the reaction Ni(tmeda)Cl* + AlH(CH3)2Cl* → Ni(tmeda)(CH3)Cl* + AlH(CH3)Cl* on Al/Ni-terminated NiAl(110), tmeda: tetramethylethylenediamine
functional: harmonic transition-state theory on r2SCAN+rVV10//rev-vdW-DF2
remark: the same calculation in rev-vdW-DF2 missed its lab check on barriers; only an estimate, as no saddle converged; further bonds break past the saddle
log10(k$_{f}$/s⁻¹) at 200 °C, per site at unit coverages: 0.8
log10(k$_{f}$/s⁻¹) at 300 °C, per site at unit coverages: 2.9
log10(k$_{f}$/s⁻¹) at 400 °C, per site at unit coverages: 4.4

m-HfO$_{2}$(001), clean surface, etch step CH3F(g) → CH3 (on 1 O) + F (on 2 Hf) (CH3F breaking its C-F bond), 1.06 nm² cell
functional: transition-state theory on ωB97M-V//r2SCAN+rVV10
remark: not checked against measurements; the surface is metastable, as it has a lower form
log10 of the rate per vacant site in s⁻¹ for barrier crossing from the gas phase, 1 Torr and 250 °C: -2.5
log10 of the rate per vacant site in s⁻¹ for barrier crossing from the gas phase, 1 Torr and 600 °C: -0.6
log10 of the unimolecular rate constant in s⁻¹ at 25 °C, adsorbed state to transition state: -9.7
log10 of the unimolecular rate constant in s⁻¹ at 250 °C, adsorbed state to transition state: -0.2
log10 of the unimolecular rate constant in s⁻¹ at 600 °C, adsorbed state to transition state: 4.9

pair of neutral Pd and Re atoms in vacuum, lowest electronic state found, the interaction energy over the bare nuclei's repulsion
functional: scalar-relativistic r2SCAN
remark: not checked against measurements; lacks spin-orbit coupling, which matters here
screening function Φ(R = 1.1 Å): 0.00328
screening function Φ(R = 1.2 Å): 0.00219
screening function Φ(R = 1.3 Å): 0.00145
screening function Φ(R = 1.4 Å): 0.000949
screening function Φ(R = 1.5 Å): 0.000614
screening function Φ(R = 1.6 Å): 0.000384

gaseous IrO2Cl, name: chlorodioxoiridium
functional: ωB97M-V without VV10//ωB97X-D3(BJ)
permanent electric dipole moment: 0.31 D

first intermediate in the aqueous cleavage of the Hf-O bond of HfF3-OSi(OH)3 (a cluster model of a silicate of Hf) by F⁻, 3 further explicit waters, etchant at 1 mol/L, a path on which the metal first binds the new group; at this point: with the bond whole and a new group other than water on the metal
functional: B3LYP-D4/C-PCM
length of the Hf–O bond to the leaving group: 2.039 Å

monoclinic YAl$_{3}$N$_{4}$ (#8), iron replacing aluminum, an ordered alloy, on the 2a site with 4 N neighbours at a mean 1.96 Å
functional: hybrid DFT (HSE06)
nearest-neighbor Fe-N distance (charge state -1): 2.05 Å
off-center displacement of Fe (charge state -1): 0.04 Å

system of two uncharged Mg atoms in free space, lowest electronic state found, relative to the separate atoms
functional: scalar-relativistic LDA
remark: not checked against measurements
pair potential V(r) at r = 0.1 Å: 10760.4 eV
pair potential V(r) at r = 0.125 Å: 7555.8 eV
pair potential V(r) at r = 0.15 Å: 5585.3 eV
pair potential V(r) at r = 0.2 Å: 3336.3 eV
pair potential V(r) at r = 0.25 Å: 2117.6 eV
pair potential V(r) at r = 0.3 Å: 1402.1 eV

the gas-phase dissociation SiF3(NCO)⁻ → SiF3 + NCO⁻
functional: ωB97M-V//ωB97X-D3(BJ)
remark: not checked against measurements
dissociation energy at 0 K: 2.29 eV

Al(NMe2)3 adsorbed on bare RuAl(110), coverage 1.00 per nm², intact
functional: vdW-DF2
remark: the same calculation in r2SCAN+rVV10 missed its lab check; counts from the monomer, though the vapour can be largely dimers
ΔE$_{ads}$ (negative means binding): -1.57 eV

hydroxylated alpha-phase Al$_{2}$O$_{3}$ (0001) with 15.3 × 10¹⁴ bridging OH groups per cm², surface Al atom (bonded to 5 O; 1.4 Å below the adsorbate-free surface's top heavy atom) beside the adsorbed product of the step OH* + EtSH → SEt* + H2O, coverage 0.73 per nm²
functional: HSE06 ΔSCF on r2SCAN+rVV10 geometries
remark: its lab check passed, but had no case like this; the product may have lower forms
ΔBE(Al 2p3/2) vs. the substrate peak: 0.46 eV

the gas-phase abstraction Mo(PhEt)2 + H → Mo(cyclo[C(CH2CH2)CHCHCHCHCH])(PhEt) + H2, PhEt: ethylbenzene
functional: ωB97M-V//ωB97X-D3(BJ)
κ$_{Eck}$ at 100 °C for the highest-lying TS: 3.7
κ$_{Eck}$ at 200 °C for the highest-lying TS: 2.2
κ$_{Eck}$ at 300 °C for the highest-lying TS: 1.7
κ$_{Eck}$ at 400 °C for the highest-lying TS: 1.5

amorphous InGaZnO4, O vacancy (charge +1; the missing O was bonded to 2 In and 1 Ga; nearest metals Ga at 1.9 Å, In at 2.1 Å, In at 3.0 Å, Ga at 3.7 Å and Ga at 3.7 Å)
functional: LAK on r2SCAN geometries
remark: not checked against measurements; a learned potential made the glass; it may ionize in a larger cell; this form is never the stable one in HSE06
standard deviation of the complete electron paramagnetic resonance line shape from hyperfine coupling to indium, gallium and hydrogen nuclei: 104.0 mT
overall ESR hyperfine broadening from In, Ga and H nuclei (standard deviation σ, single dominant nucleus excluded): 63.8 mT
unpaired-spin participation ratio relative to the cell size (about 170 atoms): 0.043

reaction Co(iPr-dad)2(g) + 2 SiH2Cl2(g) → CoSi2(s) + 2 CH3CN(g) + 5 C2H2(g) + 2 HCN(g) + 7 H2(g) + 4 HCl(g), iPr-dad: 1,4-diisopropyl-1,4-diazabutadiene
functional: r2SCAN+rVV10//rev-vdW-DF2
remark: this method missed its lab check, putting depositions too far uphill
ZPE-uncorrected reaction energy (electronic energies only): 23.23 eV
free energy change of the reaction at 200 °C, 1 bar of each gas: 9.05 eV
free energy change of the reaction at 300 °C, 1 bar of each gas: 6.59 eV
free energy change of the reaction at 400 °C, 1 bar of each gas: 4.11 eV

α-cristobalite SiO$_{2}$(101) slab terminated by 4.9 single Si–OH groups per nm² of surface, etch step (*O)2HfF2 + HF(g) → (*O)HfF3 + *OH (HF breaking the Hf-O back bond; once the site has reacted with 1 HF; Hf in place of the reacting Si atom; the site also has a dative bond to *OH), 1.63 nm² cell
functional: r2SCAN+rVV10
length of the newly formed Hf–F bond in the product: 1.93 Å
length of the newly formed O–H bond in the product: 0.97 Å

Ge solute at the Σ5(310)[001] STGB in fcc Cu, one solute atom per 0.81 nm²
functional: RPBE
remark: the same calculation in r2SCAN missed its lab check
solute binding energy at the most stable site relative to a substitutional site in bulk Cu, negative if bound: -0.33 eV

orthorhombic LuZn$_{3}$ (#62), r2SCAN structure, axes b < a < c
functional: LAK + Boltzmann transport with a constant relaxation time
remark: the same calculation in r2SCAN missed its lab check on Hall coefficients for a constant mean free path; a component's sign depends on the scattering that is assumed
initial slope dρ_H/dB of the ordinary Hall resistivity for B ∥ a at 295 K (negative if electron-like): 5.67 ×10⁻¹⁰ m³/C
295 K ordinary Hall coeff. (low field, B along b, − for electrons, + for holes): 0.113 ×10⁻¹⁰ m³/C
ordinary Hall coefficient R$_{0}$ in the low-field limit (T = 295 K, H ∥ c, negative for electrons): 4.17 ×10⁻¹⁰ m³/C
ordinary R$_{H}$ at 295 K (low-field limit, directional average, negative if electron-like): 3.32 ×10⁻¹⁰ m³/C